Calculated properties

clean Mo(110) surface, Cl atom (bonded to 3 Mo of the surface) of the adsorbed product of the step MoCl5 → MoCl4* + Cl*, coverage 0.89 per nm² by r²SCAN+rVV10 (remark: the product may have lower forms) → shortest Cl–Mo bond length to the surface 2.46 Å, d<sub>max</sub>(Cl–Mo) to the surface 2.63 Å, height relative to the topmost heavy atom of the surface before adsorption 1.9 Å